Calculated properties

Au₂Ag₃ in C2/m, #12, (001) slab, d_slab = 4.5 Å
functional: HSE06
remark: doubtful: it includes the strain energy of another functional's geometry
surface energy per unit area: 1.0 J/m²

auricupride (AuCu₃), Ga on the Cu site, substitution level 1/24
functional: MS-B86bl
remark: doubtful: it includes the strain energy of another functional's geometry
substitution energy: -0.3 eV